First-principles data

Q: What does DFT (r2SCAN) give for IrPtAl2 (P4/mmm)?
A: The ε″ (interband, 0.5 eV) is 41, the ε″ (interband, 0.75 eV) is 33, the ε″ (interband, 1 eV) is 28, the ε″ (interband, 1.25 eV) is 17, the ε″ (interband, 1.5 eV) is 11 and the ε″ (interband, 2 eV) is 11.

Q: What does r2SCAN+rVV10 give for HfSnSe4 (P2/m, monoclinic)?
A: The ε″ (interband, 0.5 eV) is 0.45, the ε″ (interband, 0.75 eV) is 0.58, the ε″ (interband, 1 eV) is 3.1, the ε″ (interband, 1.25 eV) is 3.5, the ε″ (interband, 1.5 eV) is 3.7 and the ε″ (interband, 2 eV) is 9.1.

Q: What does DFT (r2SCAN) give for Sc2MgSi2 (P4/mbm, tetragonal)?
A: The ε″ (interband, 0.5 eV) is 30, the ε″ (interband, 0.75 eV) is 25, the ε″ (interband, 1 eV) is 24, the ε″ (interband, 1.25 eV) is 22, the ε″ (interband, 1.5 eV) is 17 and the ε″ (interband, 2 eV) is 23.

Task: estimate the r2SCAN+rVV10 result for Y4SbTe3 (Cmmm, orthorhombic).
Answer: ε″ (interband, 0.5 eV) 20, ε″ (interband, 0.75 eV) 4.5, ε″ (interband, 1 eV) 2.1, ε″ (interband, 1.25 eV) 1.6, ε″ (interband, 1.5 eV) 1.5 and ε″ (interband, 2 eV) 2.6